DFT results

ThCoGa [P-62m] | r2SCAN meta-GGA | rms Fermi velocity: 3.14 10⁵ m/s | a-axis plasma energy ħω_p: 2.63 eV | b-axis plasma frequency: 2.63 eV | ωp,c: 3.65 eV
Sc2Rh5Sn [Pbam] | r2SCAN meta-GGA | rms Fermi velocity: 2.67 10⁵ m/s | a-axis plasma energy ħω_p: 3.06 eV | b-axis plasma frequency: 2.72 eV | ωp,c: 3.10 eV
Sc2Rh3Ga [R-3m] | r2SCAN meta-GGA | rms Fermi velocity: 4.62 10⁵ m/s | a-axis plasma energy ħω_p: 3.07 eV | b-axis plasma frequency: 3.07 eV | ωp,c: 5.37 eV
Ni5Al6 [Immm] | r2SCAN meta-GGA | rms Fermi velocity: 5.42 10⁵ m/s | a-axis plasma energy ħω_p: 5.06 eV | b-axis plasma frequency: 5.55 eV | ωp,c: 4.36 eV